Within RPBE on r2SCAN geometries, dissolved Fe in Re in P63/mmc (remark: the same calculation in r2SCAN missed its lab check on differences between solutes) is found to have an equilibrium E_a for diffusion via vacancies, from the ground-state site of 4.60 eV. Ir dissolved in W in Pm-3n, cubic was studied in r2SCAN (remark: this method missed its lab check on differences between solutes), where its equilibrium E_a for diffusion via vacancies, from the ground-state site equals 7.01 eV. Dissolved Ag in Nb in Im-3m was studied in optB86b-vdW on r2SCAN geometries (remark: the same calculation in r2SCAN missed its lab check on differences between solutes), where its equilibrium E_a for diffusion via vacancies, from the ground-state site equals 3.46 eV. Bi dissolved in Hf in P63/mmc, hexagonal was studied in optB86b-vdW on r2SCAN geometries (remark: the same calculation in r2SCAN missed its lab check on differences between solutes), where its equilibrium E_a for diffusion via vacancies, from the ground-state site equals 2.81 eV. Dissolved Os in Rh in Fm-3m was studied in RPBE on r2SCAN geometries (remark: the same calculation in r2SCAN missed its lab check on differences between solutes), where its equilibrium E_a for diffusion via vacancies, from the ground-state site equals 4.15 eV. K dissolved in Au in Fm-3m, cubic was studied in r2SCAN (remark: this method missed its lab check on differences between solutes), where its equilibrium E_a for diffusion via vacancies, from the ground-state site equals 0.51 eV. Within r2SCAN, La dissolved in Ag in Fm-3m, cubic (remark: this method missed its lab check on differences between solutes) is found to have an equilibrium E_a for diffusion via vacancies, from the ground-state site of 1.00 eV. Os dissolved in Mo in Im-3m, cubic was studied in PBEsol on r2SCAN geometries (remark: the same calculation in r2SCAN missed its lab check on differences between solutes), where its equilibrium E_a for diffusion via vacancies, from the ground-state site equals 3.84 eV.